Simulation summary

Crystal; System; Functional; Remark; Result
Si0.5Ge0.5(100)-(2×1), with one H on each dimer atom; reaction MoOCl4 → MoCl4* + O*, 1.22 nm² cell; r2SCAN+rVV10; "one random arrangement of the alloy; other bonds change too"; "dTS(O–Si) of the bond formed in the reaction 1.77 Å; dTS(Si–Ge) of the bond cleaved in the reaction 2.81 Å; lower bound on the saddle-point imaginary frequency 135 cm-1; zero-point vibrational energy (ZPVE) correction to the transition-state energy vs separated reactants -0.02 eV"
bare TiN(100); "Mo(CO)6 adsorbed on a full inhibitor layer of acetylacetone (enol) (bound by Hacac → C5H7O2* + ½ H2; 3.4 per nm²), less one molecule per cell,, 1.78 nm² cell"; rev-vdW-DF2//r2SCAN+rVV10; not checked against measurements; energy change on adsorption of the intact molecule (negative if bound) -0.25 eV
clean tungsten (110) surface; "reaction MoF6 → MoF5* + F* at a full inhibitor layer of butylphosphonic acid (bound by BuPO3H2 → PC4H10O3* + ½ H2; 5.4 per nm²), at a gas pressure of 10 Pa, in a 1.48 nm² simulation cell"; transition-state theory on optB88-vdW//r2SCAN+rVV10; "not checked against measurements; each molecule is taken to wait as the bound ion; from a constrained structure, not a true saddle; the adsorbed precursor is ionized, so this holds only at about one per cell; the inhibitors move aside, over an unknown barrier; the product can fall back, so it assumes a further step that takes 1 s; the top may be a constrained point on the way into the layer; with estimated vibrations"; "log10(net TOF / s⁻¹) at 250 °C, without competing reactions -16.4; log10(net TOF / s⁻¹) at 400 °C, without competing reactions -13.0; log10(net TOF / s⁻¹) at 550 °C, without competing reactions -11.2"
Ru(0001), with a quarter layer of O in hcp hollows (2×2); "reaction Ru(EtCp)2 → C14H17Ru* + H* (by C-H scission, on the surface's metal atoms; Ru(EtCp)2 = bis(ethylcyclopentadienyl)ruthenium) at a full inhibitor layer of (dimethylamino)trimethylsilane (bound by SiMe3(NMe2) → SiC3H9* + C2H6N*; 1.1 per nm²), less one molecule per cell,, 1.76 nm² cell"; rev-vdW-DF2//r2SCAN+rVV10; not checked against measurements; "ETS − E(separated reactants) -0.74 eV; ΔE‡ (from the adsorbed state) 0.47 eV; ETS(inhibited) − ETS(uninhibited), each at its best site 0.08 eV; reaction energy from the separated reactants to the adsorbed products -1.05 eV"
amorphous HfO2 with 6.7 OH/nm²; "reaction O-H* + Y(MeCp)3 → O-Y(MeCp)2* + MeCpH (Y(MeCp)3 = tris(methylcyclopentadienyl)yttrium) at a full inhibitor layer of butanethiol (bound by BuSH + OH* → C4H9S* + H2O; 3.3 per nm²), less one molecule per cell,, surface cell area 1.19 nm²"; r2SCAN+rVV10; "an unconfirmed saddle; one patch of a glass that a learned potential made"; "length of the reacting H–C bond in the transition-state structure 1.31 Å; length of the reacting Y–O bond in the transition-state structure 2.20 Å; length of the reacting O–H bond in the transition-state structure 1.37 Å; shortest reacting Y–C distance at the TS (of 5) 2.82 Å; reacting Y-C distance at the transition state, longest of 5 3.19 Å"
clean copper (111) surface; "reaction Hf(MeCp)2Me2 → Hf(MeCp)2Me* + Me* (Hf(MeCp)2Me2 = dimethylbis(methylcyclopentadienyl)hafnium) at a full inhibitor layer of butanethiol (bound by BuSH → C4H9S* + ½ H2; 6.1 per nm²), at a gas pressure of 10 Pa, in a 1.48 nm² simulation cell"; transition-state theory on r2SCAN+rVV10; "not checked against measurements; a higher saddle may lie on the way; a product has no bond to the surface, and might desorb; a surface atom is drawn up, over an unknown barrier; from a constrained structure, not a true saddle; the product can fall back, so it assumes a further step that takes 1 s; the top may be a constrained point on the way into the layer; with estimated vibrations"; "log10(net TOF / s⁻¹) at 150 °C, without competing reactions -43.2; log10(net TOF / s⁻¹) at 250 °C, without competing reactions -35.9; log10(net TOF / s⁻¹) at 350 °C, without competing reactions -32.3"
amorphous SiO2 with 4.1 OH per nm²; "reaction [C8H18O3P]* + Mo(CO)6 → [C8H18O3P]Mo(CO)5* + CO at a full inhibitor layer of octylphosphonic acid (bound by OctPO3H2 + OH* → PC8H18O3* + H2O; 4.1 per nm²), 1.45 nm² cell, gas at 10 Pa"; transition-state theory on ωB97M-V//r2SCAN+rVV10; "not checked against measurements; a higher saddle may lie on the way; one patch of a glass that a learned potential made; the slab has a lower form; with estimated vibrations"; "Arrhenius parameter Ea for the rate constant from the adsorbed state at 250 °C 3.03 eV; log10(k/s⁻¹) from the adsorbed state at 250 °C -17.1; log10 kr (reverse reaction, kr in s⁻¹) at 250 °C 11.9; log10 of the reaction probability per surface collision at 250 °C -29.2"
Si(100)-(2×1) with one Si–OH and one Si–H per dimer and all Si–OH sites along the same edge of the row; tricarbonyl(2,3-dimethylbutadiene)ruthenium adsorbed, surface cell area 1.18 nm²; r2SCAN+rVV10; -; "Δμz of the cell on adsorption, with z along the outward normal and positive meaning positive end outward 0.02 e Å; vibrational zero-point term in the adsorption energy 0.03 eV; adsorption entropy ΔS_ads at 250 °C and 1 bar, harmonic approximation -195 J/(mol K)"
β-Si3N4(0001) surface with 6.0 Cl atoms and 6.0 NH groups per nm²; bis(ethylcyclopentadienyl)ruthenium adsorbed, surface cell area 1.50 nm²; transition-state theory on rev-vdW-DF2//r2SCAN+rVV10; not checked against measurements; log10 of the rate constant for non-dissociative desorption in s⁻¹ at 150 °C 12.1